Calculated properties

| Compound | Space group | Case | Method | Remark | ΔHf [eV/atom] | experiment |
|---|---|---|---|---|---|---|
| orthorhombic PdNiGeSi | Pmn2_1, no. 31 | - | RPBE | doubtful: it includes the strain energy of another functional's geometry | -0.37 | - |
| ilmenite-type LiNbO3 | - | - | vdW-DF | doubtful: it includes the strain energy of another functional's geometry | -2.74 | LiNbO3 (R3c): formation enthalpy -1338 kJ/mol |
| MnP-type PdGe | - | - | r²SCAN | doubtful: it includes the strain energy of another functional's geometry | -0.43 | - |
| orthorhombic MoSeTe | Pnma, no. 62 | sheet, layer number N = 1 | SevenNet-0 (machine-learned potential) | doubtful: it includes the strain energy of another functional's geometry | -0.46 | - |
| monoclinic PtPd3Ge2Si2 | Pm, no. 6 | - | GGA-PBEsol | doubtful: it includes the strain energy of another functional's geometry | -0.55 | - |
| cubic AlSb | F-43m, no. 216 | - | SevenNet-l3i5 (machine-learned potential) | - | -0.18 | formation enthalpy -12.034 kcal/mol (298 K) |
| tetragonal AuPS4 | I-4, no. 82 | - | r²SCAN | doubtful: it includes the strain energy of another functional's geometry | -0.09 | - |
| rhombohedral SnZnSe2 | R3m, no. 160 | sheet, layer number N = 1 | GGA-PBE | doubtful: it includes the strain energy of another functional's geometry | -0.43 | - |
| orthorhombic CdZnGeS4 | Imma, no. 74 | - | r²SCAN | - | -0.53 | - |
| tetragonal PbZnPF | P4/nmm, no. 129 | - | SevenNet-l3i5 (machine-learned potential) | - | -0.95 | - |
| 1T-TiSe2 | - | sheet, layer number N = 1 | rSCAN | doubtful: it includes the strain energy of another functional's geometry | -1.27 | - |
| trigonal Co3Ni2Cu | P-3m1, no. 164 | - | WC | - | 0.01 | - |